DFT results

At the r2SCAN on r2SCAN+rVV10 geometries level, a surface Hf atom (bonded to 5 O, and to Cl of the adsorbate; 0.9 Å below the adsorbate-free surface's top heavy atom; Hf-O 1.97 to 2.45 Å, Hf-adsorbate Cl 2.76 Å; one of 2 alike) beside reacted Si2Cl6 (split into Cl4Si2 (on O) and 2 × Cl (on Hf)) on bare monoclinic-phase HfO2 (001) substrate (at a coverage of 0.95/nm²) (remark: the surface is metastable, as it has a lower form; other products may be lower) shows a Bader charge of Hf (ground state) of 2.57 e, a Bader charge of Hf (with the core hole, counting its charge) of 2.70 e and a range of the initial-state Hf 4f7/2 shifts over the like atoms (highest less lowest) of 0.07 eV.

At the DFT (r2SCAN) level, an oxygen monovacancy complexed with nitrogen replacing oxygen in hafnon (hafnium orthosilicate) (charge +3, atom: Hf with 6 O at 2.02 to 2.31 Å and 1 N at 2.34 Å, 2.3 Å from the defect) shows a Bader charge of Hf (ground state) of 2.71 e and a change in the Bader charge of Hf (from the perfect crystal) of -0.03 e.

At the DFT (r2SCAN) level, tantalum replacing zirconium complexed with hafnium replacing zirconium in baddeleyite (zirconium oxide) (charge +1, atom: Hf with 7 O at 2.05 to 2.29 Å, part of the defect) shows a Bader charge of Hf (ground state) of 2.66 e.